First-principles data

compound	space group	method	result
C$_{14}$H$_{14}$BrNO	P-1, no. 2	r2SCAN+rVV10	minimum H–O interatomic distance 0.97 Å; minimum C–H interatomic distance 1.08 Å; shortest C–C distance 1.35 Å; minimum C–N interatomic distance 1.36 Å; minimum H–Br interatomic distance 2.35 Å
calcium zinc germanide (Ca$_{3}$Zn$_{9}$Ge$_{2}$)	Immm, no. 71	r2SCAN	shortest Zn–Zn distance 2.55 Å; minimum Zn–Ge interatomic distance 2.57 Å; minimum Ca–Zn interatomic distance 3.07 Å